Calculated properties

When the (100) facet of K2Pd6Sb [C2/m] is calculated with DFT (r2SCAN), the work function is 3.18 eV. We ran DFT (r2SCAN) on SmRh2B2C [I4/mmm] and found that its volume is 12.5 Å³/atom. We ran DFT (r2SCAN) on 3R-CuRhO2 and found that its net moment is 0.00 μB/atom. We ran r²SCAN+rVV10 on CaSn3 [Pm-3m] and found that its calculated band gap is 0.00 eV. When TiC on nitride planes Al·Al·Al·Al·Al·Al·Al·Al·Al·Al·Al·Al·Al on GaN at −1% strain, In in channel plane 2 is calculated with LDA (remark: planes in order from the GaN), the sheet density is 21.2 10¹²/cm², the mean barrier height is 2.33 eV, the least buckling of a nitride plane is 0.56 Å, the depth of the electron gas is 3.46 Å and the subband splitting is 0.947 eV. When CsIr2P2 [I4/mmm] is calculated with r²SCAN+rVV10, the energy of formation is -0.75 eV/atom. We ran DFT (r2SCAN) on CaRhSi [P4/nmm] and found that its density is 4.85 g/cm³, its energy above competing phases is 12 meV/atom, its cohesive energy is 4.96 eV/atom and its states at Fermi level is 0.45 per eV per atom. We ran DFT (r2SCAN) on YPd2Ga [Pnma] and found that its net moment is 0.00 μB/atom.